Calculations on Ag2Ni3F8 (#12) with r2SCAN+U yield a net spin moment of 0.5 Bohr magnetons per atom.
Calculations on Ag2Ga2Sn (#12) with DFT (r2SCAN) yield a mean Bader atomic volume of silver of 19.9 Å3, a mean Bader atomic volume of gallium of 17.2 Å3 and a mean Bader atomic volume of tin of 23.3 Å3.
Calculations on Sc4C2P (#63) with DFT (r2SCAN) yield a net spin moment of 0.0 Bohr magnetons per atom.
With DFT (r2SCAN), we obtain for Cu2AuGa (#123) a 4p orbital population per Ga atom (occupied states) of 2.7 and an occupied Ga 4p band center relative to the Fermi level of -4.24 eV.
With DFT (r2SCAN), we obtain for Gd3WO6Cl3 (#176) a cell volume per atom of 15 A^3/atom.
With r2SCAN+U+rVV10 shifted to the HSE06 gap, we obtain for NaFe2Cl8 (#12) a theoretical onset–gap separation (E_onset − E_gap) of 0.17 eV, a threshold energy for direct absorption of 10 per micrometer of 1.90 eV, a 589 nm absorption coefficient due to k-conserving transitions of 7.9 per μm and an ideal solar cell efficiency η (thickness L = 0.5 μm, direct absorption) of 24.2 %.
With DFT (r2SCAN), we obtain for Fe2SnSb2 (#15) a net spin moment of 0.0 Bohr magnetons per atom.
Calculations on FeAgSb6 (C2/m) with r2SCAN+rVV10 yield a Fe spin moment magnitude (with SOC) of 0.80 μB and a spin contribution to the total magnetic moment with SOC of 0.68 μB per formula unit.
With r2SCAN+rVV10, we obtain for HfZr2Bi3 (#63) an imaginary part of the interband dielectric function at 3 eV of 18 and an imaginary part of the interband dielectric function at 5 eV of 12.
Calculations on InGa2Te3 (#12) with r2SCAN+rVV10 yield an electron mass parallel to the b-axis of 0.18 m_0, an electron effective mass at 2° from the a axis of 0.31 m_0 and a me* at 2° from the ab-plane normal of 1.0 m_0.
Calculations on PdAgAu2 (#123) with DFT (r2SCAN) yield a main component Vzz of the EFG tensor at Pd of -1.35 ×10²¹ V/m², an electric field gradient asymmetry η at the palladium nucleus of 0.00, a magnitude of the Pd quadrupole coupling constant of 21.5 MHz, a highest Pd NQR frequency of 6.45 MHz, a main component Vzz of the EFG tensor at Ag of 0.66 ×10²¹ V/m² and an electric field gradient asymmetry η at the silver nucleus of 0.00.
With DFT (r2SCAN), we obtain for Na3Rh2VSe6 (C2/m) a formation enthalpy of -0.9 eV atom⁻¹.
Calculations on BaPdAuGe2 (#129) with DFT (r2SCAN) yield a Ba 5d projected DOS at the Fermi level (states/eV per Ba atom) of 0.53, a Pd 4d projected DOS at the Fermi level (states/eV per Pd atom) of 0.28, an Au 5d projected DOS at the Fermi level (states/eV per Au atom) of 0.16, a Ge 4s projected DOS at the Fermi level (states/eV per Ge atom) of 0.054 and a Ge 4p projected DOS at the Fermi level (states/eV per Ge atom) of 0.64.
With DFT (r2SCAN), we obtain for Mg4PtAu (P4/mmm) a distance between the nearest magnesium and platinum atoms of 2.70 Å and a distance between the nearest magnesium and gold atoms of 2.77 Å.
Calculations on Y8BiAs3Te4 (#166) with r2SCAN+rVV10 yield a cell volume per atom of 28 A^3/atom.
With DFT (r2SCAN), we obtain for BaCa2Ag (#123) a mean Bader atomic volume of barium of 45.5 Å3, a mean Bader atomic volume of calcium of 29.6 Å3 and a mean Bader atomic volume of silver of 46.6 Å3.
With DFT (r2SCAN), we obtain for EuZn2As2 (P-3m1) a Pugh's ratio B/G of 1.67, a speed of longitudinal sound waves of 4.13 km s⁻¹, a vt of 2.39 km s⁻¹, an average acoustic velocity of 2.65 km s⁻¹, a ΘD of 283 K and a κL,min of 0.64 W/(m·K).
Calculations on CrRuRhSi (#216) with DFT (r2SCAN) yield an average net Bader charge per Cr atom of 0.96 e, an average net Bader charge per Ru atom of -0.67 e, an average net Bader charge per Rh atom of -0.77 e and an average net Bader charge per Si atom of 0.48 e.
Calculations on Rb3Y2InS6 (#12) with r2SCAN+rVV10 yield an electron mass parallel to the b-axis of 0.51 m_0 and an effective electron mass in the a direction of 0.52 m_0.
With r2SCAN+rVV10, we obtain for CsLiSnCl4 (#11) a 5p orbital population per Cs atom (occupied states) of 6.0, a mean energy of the filled cesium 5p states measured from the valence band edge of -6.59 eV, a 5s orbital population per Sn atom (occupied states) of 1.9, a mean energy of the filled tin 5s states measured from the valence band edge of -4.43 eV, a 5p orbital population per Sn atom (occupied states) of 1.4 and a 3p orbital population per Cl atom (occupied states) of 5.6.
With DFT (r2SCAN), we obtain for Mg6GaAl (#38) a formation enthalpy of 0.0 eV atom⁻¹.
Calculations on SrAuIn (P-6m2) with DFT (r2SCAN) yield an imaginary part of the interband dielectric function at 3 eV of 2.9 and an imaginary part of the interband dielectric function at 5 eV of 5.5.
Calculations on Ba2RhIrIn4 (Amm2) with DFT (r2SCAN) yield a distance between the nearest rhodium and indium atoms of 2.79 Å, a distance between the nearest iridium and indium atoms of 2.80 Å, a distance between the nearest barium and rhodium atoms of 3.07 Å and a distance between the nearest barium and iridium atoms of 3.12 Å.
With DFT (r2SCAN), we obtain for Ca6Al2N (#139) a cell volume per atom of 27 A^3/atom.